Computed values

According to r2SCAN+rVV10, a LiF(100) [Fm-3m]/P2O5(100) [Pnma] stack has an interfacial work of separation of 0.156 J/m2, a shortest interatomic distance across the interface of 2.16 Å and an interface dipole potential of 0.144 eV.

According to r2SCAN+rVV10, a Sr3Sn2O7(100) [Cmcm]/BaTiO3(100) [P4mm] stack has an interfacial work of separation of 3.00 J/m2, a shortest interatomic distance across the interface of 1.93 Å and an interface dipole potential of -2.68 eV.

At the r2SCAN+rVV10 level, P42/mnm TiO2(100) on Pmn21 Te2SO7(010) shows an interfacial work of separation of 0.317 J/m2, a shortest interatomic distance across the interface of 2.21 Å and an interface dipole potential of 1.04 eV.

At the r2SCAN+rVV10 level, Fm-3m BaF2(111) on F-43m AlSb(111)A, fit 3 shows an interfacial work of separation of 1.05 J/m2, a shortest interatomic distance across the interface of 1.84 Å and an interface dipole potential of -1.36 eV.

At the r2SCAN+rVV10 level, Fm-3m Pt(110) on F-43m BeS(110) (remark: this method failed a lab check: work of separation) shows an interfacial work of separation of 1.72 J/m2.

According to r2SCAN+rVV10, a NiAl(111) [Pm-3m]/LaAlO3(0001) [R-3c] stack (remark: this method failed a lab check: work of separation) has an interfacial work of separation of 1.53 J/m2.

According to r2SCAN+rVV10, I-42d CuInSe2(110) on F-43m GaAs(110) has an interfacial work of separation of 1.35 J/m2, a shortest interatomic distance across the interface of 2.33 Å and an interface dipole potential of 0.0986 eV.

According to r2SCAN+rVV10, a Cr2AlC(0001) [P6_3/mmc]/AlGaN2(100) [Pmc2_1] [wurtzite (11-20)] stack (remark: this method failed a lab check: work of separation) has an interfacial work of separation of 3.17 J/m2.

At the r2SCAN+rVV10 level, an Y4C5(110) [Pbam]/BaO(100) [Fm-3m] stack (remark: this method failed a lab check: work of separation) shows an interfacial work of separation of 0.833 J/m2.

According to r2SCAN+rVV10, Fm-3m SrS(100) on P-3m1 Ge2Sb2Te5(0001) has an interfacial work of separation of 0.322 J/m2, a shortest interatomic distance across the interface of 3.51 Å and an interface dipole potential of -0.352 eV.

According to r2SCAN+rVV10, a BaGeF6(10-10) [R-3m]/HfO2(010) [Pbca] stack has an interfacial work of separation of 0.927 J/m2, a shortest interatomic distance across the interface of 2.20 Å and an interface dipole potential of -0.504 eV.

According to r2SCAN+rVV10, a MoSi2(101) [I4/mmm]/BPO4(100) [I-4] stack (remark: this method failed a lab check: work of separation) has an interfacial work of separation of 0.203 J/m2.

At the r2SCAN+rVV10 level, a ZnS(110) [F-43m]/Cu2ZnGeS4(001) [I-42m] stack, lattice match 3 shows an interfacial work of separation of 0.462 J/m2, a shortest interatomic distance across the interface of 2.23 Å and an interface dipole potential of -0.0687 eV.

According to r2SCAN+rVV10, I4/mcm W5Si3(110) on F-43m CuI(110) (remark: this method failed a lab check: work of separation) has an interfacial work of separation of 1.45 J/m2.

According to r2SCAN+rVV10, a Si2N2O(010) [Cmc2_1]/TeO2(101) [P4_12_12] stack has an interfacial work of separation of 1.70 J/m2, a shortest interatomic distance across the interface of 1.59 Å and an interface dipole potential of 0.0693 eV.

According to r2SCAN+rVV10, a CaTe(100) [Fm-3m]/PbTe(100) [Fm-3m] stack, lattice match 2 has an interfacial work of separation of 0.370 J/m2, a shortest interatomic distance across the interface of 3.33 Å and an interface dipole potential of -0.216 eV.

At the r2SCAN+rVV10 level, a CaF2(111) [Fm-3m]/AgAlS2(101) [I-42d] stack shows an interfacial work of separation of 0.836 J/m2, a shortest interatomic distance across the interface of 1.74 Å and an interface dipole potential of -1.95 eV.

According to r2SCAN+rVV10, a NaI(100) [Fm-3m]/PbSe(100) [Fm-3m] stack has an interfacial work of separation of 0.476 J/m2, a shortest interatomic distance across the interface of 3.06 Å and an interface dipole potential of -0.0977 eV.

According to r2SCAN+rVV10, a TiO2(112) [I4_1/amd]/K2HgO2(001) [I4/mmm] stack, lattice match 2 has an interfacial work of separation of 0.396 J/m2, a shortest interatomic distance across the interface of 2.73 Å and an interface dipole potential of 2.21 eV.

At the r2SCAN+rVV10 level, R3m InGaZnO4(11-20) on P42/mnm TiO2(101) shows an interfacial work of separation of 1.17 J/m2, a shortest interatomic distance across the interface of 1.76 Å and an interface dipole potential of -0.661 eV.

According to r2SCAN+rVV10, I-42d ZnGeP2(110) on P-4m2 Ga2AsP(100) [zincblende (110)] has an interfacial work of separation of 1.99 J/m2, a shortest interatomic distance across the interface of 2.34 Å and an interface dipole potential of 0.152 eV.

At the r2SCAN+rVV10 level, a ZnTe(110) [F-43m]/ScTaO4(110) [P2/c] stack shows an interfacial work of separation of 0.366 J/m2, a shortest interatomic distance across the interface of 1.97 Å and an interface dipole potential of 0.654 eV.

At the r2SCAN+rVV10 level, an AgGaS2(101) [I-42d]/AgAlS2(101) [I-42d] stack shows an interfacial work of separation of 1.35 J/m2, a shortest interatomic distance across the interface of 2.25 Å and an interface dipole potential of -0.395 eV.

At the r2SCAN+rVV10 level, a LaOBr(001) [P4/nmm]/SnSe(010) [Cmcm] stack shows an interfacial work of separation of 0.269 J/m2, a shortest interatomic distance across the interface of 3.62 Å and an interface dipole potential of -0.185 eV.

According to r2SCAN+rVV10, a Pd(111) [Fm-3m]/Mo5Ge3(110) [I4/mcm] stack has an interfacial work of separation of 4.35 J/m2, a shortest interatomic distance across the interface of 2.52 Å and a CPD of 0.724 eV.

According to r2SCAN+rVV10, Fm-3m TiC(100) on Fm-3m NbN(100) has an interfacial work of separation of 4.15 J/m2, a shortest interatomic distance across the interface of 2.16 Å and a CPD of 1.28 eV.

According to r2SCAN+rVV10, a Si3N4(10-10) [P31c]/SbI3(01-12) [R-3] stack has an interfacial work of separation of 1.32 J/m2, a shortest interatomic distance across the interface of 2.05 Å and an interface dipole potential of -0.625 eV.

At the r2SCAN+rVV10 level, a Mo2B(001) [I4/mcm]/BeS(100) [F-43m] stack (remark: this method failed a lab check: work of separation) shows an interfacial work of separation of 2.18 J/m2.

At the r2SCAN+rVV10 level, an AuSn(10-11) [P6_3/mmc]/CdTe(100) [F-43m] stack (remark: this method failed a lab check: work of separation) shows an interfacial work of separation of 0.823 J/m2.

According to r2SCAN+rVV10, P63/mmc WS2(0001) on P63/mmc MoSe2(0001) has an interfacial work of separation of 0.356 J/m2, a shortest interatomic distance across the interface of 3.67 Å and an interface dipole potential of 0.0383 eV.

At the r2SCAN+rVV10 level, a PbI2(0001) [P6_3mc]/MoS2(0001) [R3m] stack shows an interfacial work of separation of 0.207 J/m2, a shortest interatomic distance across the interface of 3.67 Å and an interface dipole potential of -0.0693 eV.

At the r2SCAN+rVV10 level, a CaS(100) [Fm-3m]/CaHI(001) [P4/nmm] stack, lattice match 2 shows an interfacial work of separation of 0.220 J/m2, a shortest interatomic distance across the interface of 3.61 Å and an interface dipole potential of -0.0718 eV.